Within r2SCAN meta-GGA, Ac3MoN5 (I4/mcm) is found to have a me* in the ab plane of 0.83 m_e and an electron effective mass me* along the c direction of 2.9 m_e. Within HSE06 hybrid DFT, NaLiPdF5 (C2/c) is found to have a theoretical band gap Eg of 2.8 eV. Mg2Ag2Al (C2/c) was studied in r2SCAN meta-GGA, where its V/N equals 18 A^3/atom. Within r2SCAN meta-GGA, La2ScNi3Ge4 (P-4m2) is found to have an occupation n_5d per La atom of 2.2, an occupied La 5d band center relative to the Fermi level of -2.63 eV, an occupation n_4f per La atom of 0.2, an occupied La 4f band center relative to the Fermi level of -1.57 eV, an occupation n_3d per Sc atom of 1.8 and an occupied Sc 3d band center relative to the Fermi level of -1.72 eV. Within r²SCAN+rVV10, RbCaAcCl6 (P-31c) is found to have an average Bader charge of Rb of 0.88 e, an average Bader charge of Ca of 1.60 e, an average Bader charge of Ac of 2.27 e and an average Bader charge of Cl of -0.79 e. Within r2SCAN meta-GGA, Sc4CuC2 (Cmcm) is found to have an occupation n_3d per Sc atom of 1.7, an occupied Sc 3d band center relative to the Fermi level of -1.88 eV, an occupation n_3d per Cu atom of 9.7, an occupied Cu 3d band center relative to the Fermi level of -3.31 eV, an occupation n_2p per C atom of 3.5 and an occupied C 2p band center relative to the Fermi level of -1.97 eV. Mg3InGa3 (C2/m) was studied in r2SCAN meta-GGA, where its In 5s projected DOS at the Fermi level (states/eV per In atom) equals 0.037, its In 5p projected DOS at the Fermi level (states/eV per In atom) equals 0.33, its Ga 4s projected DOS at the Fermi level (states/eV per Ga atom) equals 0.080 and its Ga 4p projected DOS at the Fermi level (states/eV per Ga atom) equals 0.54. GdRhCl6 (C2) was studied in r²SCAN+rVV10, where its V/N equals 25 A^3/atom. Sr8Au2Zn (C2/m) was studied in r2SCAN meta-GGA, where its on-site magnetic moment m_Zn equals 0.08 Bohr magnetons. SnTaSe4 (C2/m) was studied in r²SCAN+rVV10, where its bulk elastic modulus equals 34 GPa. Within r2SCAN meta-GGA, CaIrCuSi2 (I-4m2) is found to have a density of states at the Fermi level of 0.38 per eV per atom. TiPd8Al2 (C2/m) was studied in r2SCAN meta-GGA, where its occupation n_3d per Ti atom equals 2.6, its occupied Ti 3d band center relative to the Fermi level equals -2.41 eV, its occupation n_4d per Pd atom equals 9.3, its occupied Pd 4d band center relative to the Fermi level equals -3.11 eV, its occupation n_3p per Al atom equals 2.1 and its occupied Al 3p band center relative to the Fermi level equals -3.92 eV. Within r2SCAN meta-GGA, Zr3Ir2CuZnGa2 (Amm2) is found to have an average Bader charge of Zr of 1.68 e, an average Bader charge of Ir of -1.91 e, an average Bader charge of Cu of -0.76 e, an average Bader charge of Zn of -0.16 e and an average Bader charge of Ga of -0.15 e. KHgIn3 (I4mm) was studied in r2SCAN meta-GGA, where its reflectance at 450 nm equals 54 %, its reflectance at 550 nm equals 64 %, its reflectance at 633 nm equals 61 % and its reflectance at 650 nm equals 59 %. Sc2Pd9Sb (P4/mmm) was studied in r2SCAN meta-GGA, where its modulus of rigidity equals 67.4 GPa, its E equals 178 GPa, its Poisson's ratio equals 0.32, its crystallographic density Dx equals 10.2 g/cm³, its hydrostatic bulk modulus equals 162 GPa and its elastic anisotropy (universal index) equals 0.33. RbKFeO3 (P-1) was studied in r²SCAN+U, where its formation enthalpy equals -1.6 eV/atom.